DFT-PBE gives Sc2Fe7P4 [Pmn21] a lattice constant a of 3.644 Å, a lattice constant b of 9.094 Å and a lattice constant c of 9.815 Å.